Task: estimate the optB86b-vdW+U result for a Li dopant on a Si site (Li_Si) in CuSiO3 (copper(II) metasilicate) [Pmma] (25% Li doping) (remark: not the ground state).
Answer: net spin moment of the cell 3.03 μB and largest spin moment on one atom 0.606 μB

Task: estimate the r2SCAN result for a neutral Zn vacancy defect (Vac_Zn) (site 4 of 7) in ordered Mg0.125Zn0.875S0.5Se0.5 [P1] (32-atom supercell) (remark: doubtful: the moment doesn't fit the electron count, so bands are partly filled on this k-mesh).
Answer: net spin moment of the cell 0.986 μB and largest spin moment on one atom 0.319 μB

Task: estimate the optPBE-vdW result for a neutral Ba vacancy in NaBa3SbO6 [R-3c] (44-atom cell).
Answer: net spin moment of the cell 2 μB and largest spin moment on one atom 0.120 μB

Q: What does LAK give for a neutral Sb-on-In antisite (Sb_In) (next to 4 Sb) in Al3In3PSb5 [P3m1] (36-atom supercell) (remark: doubtful)?
A: The net spin moment of the cell is 0.125 μB and the largest spin moment on one atom is 0.031 μB.